compound & space group & case & theory & result \\
\hline
platinum disulphide & Fd$\bar{3}$m & (001) surface, 10.0 Å film & DFT (LDA) & CBM depth below vacuum 5.54 eV \\
Au$_{4}$Ag$_{2}$LiCd$_{2}$ & Cm & - & DFT-HSE06 & mean atomic volume 17.8 A^3/atom \\
W$_{3}$VS$_{7}$Te & P3m1 & neutral $\mathrm{Vac_{W}}$ center (site 3 of 3), 36-atom cell & vdW-DF-C09 & density of states N(E) averaged over approximately E$_{F}$ ± 0.4 eV 0.269 states/eV per atom; degree of spin polarisation around E$_{F}$ -10.47 %; total spin moment per cell 1.799 Bohr magnetons; largest single-site spin moment (m$_{max}$) 0.516 Bohr magnetons \\
Ba$_{2}$CuSi$_{2}$O$_{7}$ & P$\bar{4}$2$_{1}$m & $\mathrm{N_{O}}$ center (site 1 of 3), 1 in 28 & MACE-MPA-0 (machine-learned potential) & substitutional energy 4.67 eV \\
VNiGa & P$\bar{6}$m2 & (11$\bar{2}$0) surface, 6.1 Å film & DFT-r2SCAN & mean NN distance 2.429 Å; extent of the slab's atomic coordinates along the surface normal 4.474 Å; separation of the closest pair of atoms 2.286 Å \\
Cd2Sn2AsSb3 & C2 & neutral Cd-on-As antisite, 32-atom cell & DFT-r2SCAN & mean outward relaxation of the nearest neighbours around the defect 0.179 Å; largest host-atom relaxation distance 0.394 Å \\
Tl5Te2Br & I4/mcm & - & DSH & calculated largest E$_{g}$ near the Fermi energy 0.506 eV; calculated highest occupied to lowest unoccupied eigenvalue gap 0.506 eV \\
In$_{3}$GaSeS$_{3}$ & Pm & neutral $\mathrm{V_{In}}$ center (next to 1 In, 2 S and 1 Se), 32-atom cell, from the pure elements & DFT-r2SCAN & E$_{form}$ 3.81 eV \\